Computed values

DFT-r2SCAN run on monoclinic Ga4O8Ti (space group C2/m, no. 12) finished: F_vib(50 K) = 73 meV/atom, F_vib(100 K) = 72 meV/atom, F_vib(200 K) = 65 meV/atom, F_vib(298 K) = 51 meV/atom, F_vib(600 K) = -27 meV/atom, F_vib(1000 K) = -185 meV/atom
DFT-r2SCAN run on ν-dysprosium borate finished: rms atomic displacement of dysprosium per Cartesian direction at 0 K = 0.030 Å, rms atomic displacement of boron per Cartesian direction at 0 K = 0.051 Å, rms atomic displacement of oxygen per Cartesian direction at 0 K = 0.057 Å
HSE06+SOC run on monoclinic AsCs2NaO4 (space group P2_1/m, no. 11), mobile electrons finished: Seebeck coefficient (1e+18 cm⁻³ doping, 300 K) = -373 uV/K, Seebeck coefficient (1e+19 cm⁻³ doping, 300 K) = -186 uV/K, Seebeck coefficient (1e+20 cm⁻³ doping, 300 K) = -57 uV/K
r²SCAN+SOC run on Sb2S3 (space group P21/c), holes finished: Seebeck coefficient (1e+18 cm⁻³ doping, 900 K) = 741 uV/K, Seebeck coefficient (1e+19 cm⁻³ doping, 900 K) = 543 uV/K, Seebeck coefficient (1e+20 cm⁻³ doping, 900 K) = 346 uV/K, Seebeck coefficient (1e+21 cm⁻³ doping, 900 K) = 157 uV/K
r²SCAN+rVV10 and r²SCAN run on tetragonal CrCu2Se4 (space group P-42m, no. 111) finished: average electronic dielectric constant = 9.44
r²SCAN+U run on Magnéli phase V5O9 (space group P-1) finished: average phonon wavenumber = 377 1/cm, first-moment Debye temperature = 724 K, largest phonon band gap = 18 1/cm, energy of zero-point lattice vibrations = 70.2 meV/atom, specific heat at constant volume at 298 K = 0.659 J/g·K
DFT-r2SCAN run on trigonal As2O6Pb (space group P-31m, no. 162), at 300 K finished: lattice thermal conductivity along the a axis within a single 100 nm grain = 8.3 W/m-K, phonon thermal conductivity in the b direction inside one 100 nm grain = 8.3 W/m-K, lattice thermal conductivity along the c axis within a single 100 nm grain = 2.1 W/m-K
DFT-r2SCAN run on Cu3B7O13Cl (space group F-43c) (remark: has imaginary modes; without LO-TO splitting) finished: ω_max(Γ) = 1260 1/cm